First-principles data

- CaMnO2 (Fd-3m): HSE06 hybrid DFT theoretical electronic band gap 3.9 eV
- CuNaSe (P63/mmc, No. 194): DD-r2SCANH with spin-orbit coupling theoretical electronic band gap 1.3 eV
- Nb2SeI6 (C2/c, No. 15): HSE06 hybrid DFT theoretical electronic band gap 1.4 eV
- RbCuS (P63/mmc): HSE06 hybrid DFT theoretical electronic band gap 1.6 eV
- SnSe2O6 (P21/c, No. 14): HSE06 hybrid DFT theoretical electronic band gap 5.0 eV
- Cd2GdLi (P4/mmm, No. 123): r2SCAN meta-GGA theoretical electronic band gap 0.0 eV
- Mg3Br4Cl2 (Imma, No. 74): HSE06 hybrid DFT theoretical electronic band gap 5.8 eV
- OsN2Br2 (Fmm2, No. 42): rev-vdW-DF2 theoretical electronic band gap 0.1 eV